First-principles data

r2SCAN meta-GGA run on nickel trialuminide (Pmmm), (001) plane strained biaxially by +1.6% finished: lattice constant a = 2.828 Å, cell length b = 3.685 Å, c-axis lattice parameter = 5.341 Å, theoretical density = 4.167 g/cm3, nearest-neighbor distance averaged over all atoms = 2.598 Å, smallest first-neighbour distance of nickel = 2.646 Å [lab value: unstrained NiAl3 (ε, Pnma): density = 3.95 g/cm³]
r2SCAN+D3(BJ) run on Hf2VSe4Te2 (C2/m) finished: lattice constant a = 14.47 Å, cell length b = 3.714 Å, c-axis lattice parameter = 8.942 Å, theoretical density = 7.084 g/cm3, nearest-neighbor distance averaged over all atoms = 2.649 Å, β (conventional cell) = 107.3 deg